1. gas-phase ion-pair formation e⁻ + C6F12O → i-C3F7⁻ + CF3CF2CO⁺ + e⁻, parent molecule: perfluoro(2-methyl-3-pentanone): PBE0-D3(BJ)//ωB97X-D3(BJ) (remark: not checked against measurements) thermochemical threshold at 0 K 9.33 eV